DFT results

DFT (r2SCAN) run on CuGe2K4O7 in P-1, triclinic finished: first-neighbor distance r(Ge–O) = 1.71 Å, first-neighbor distance r(Cu–O) = 1.97 Å, first-neighbor distance r(K–O) = 2.64 Å
DFT (r2SCAN) run on ErTlZn in P6_3/mmc, hexagonal finished: bulk modulus B = 74 GPa
DFT (r2SCAN) run on LaNb2N3 in Immm finished: resistivity–mean free path product along the worst axis = 20.5 ×10⁻¹⁶ Ω m²
DFT (r2SCAN) run on Cu3LuPt2 in R3m, rhombohedral finished: cell volume per atom = 14.8 Å^3/atom
hybrid DFT (HSE06) run on Ac2Na3NdSe6 in C2/m, monoclinic (remark: 4f levels left out) finished: calculated band gap = 2.85 eV
DFT (r2SCAN) run on F6InPt in P-1, triclinic finished: E_form = -2.02 eV/atom
hybrid DFT (HSE06) run on diindium selenide (In2Se) in P-3m1, trigonal finished: calculated band gap = 0.00 eV
r2SCAN+rVV10 run on CsMgSbTe3 in Cmc21 finished: mean Bader atomic volume of cesium = 40.1 Å^3, mean Bader atomic volume of magnesium = 7.4 Å^3, mean Bader atomic volume of antimony = 25.7 Å^3, mean Bader atomic volume of tellurium = 49.9 Å^3
DFT (r2SCAN) run on Ti4Nb2Mo in P-1 finished: zz component of the Nb electric-field-gradient tensor in its principal axis system = 4.16 ×10²¹ V/m², (Vxx − Vyy)/Vzz at the Nb site = 0.39, Nb quadrupolar coupling magnitude = 32.2 MHz, maximum niobium nuclear quadrupole resonance (NQR) frequency = 5.29 MHz, zz component of the Mo electric-field-gradient tensor in its principal axis system = 6.24 ×10²¹ V/m², (Vxx − Vyy)/Vzz at the Mo site = 0.81
r2SCAN+U run on Li3MnO6Sb in C2, monoclinic finished: distance to the convex hull = 48 meV per atom, volumetric mass density = 4.43 g/cm^3, formation energy per atom including spin-orbit coupling = -2.030 eV/atom
r2SCAN+rVV10 run on C9H16B9CoP2 in P-1, triclinic finished: E_form = -0.06 eV/atom
DFT (r2SCAN) run on cadmium tellurate (CdTeO4) in P2/c, monoclinic finished: E_form = -1.18 eV/atom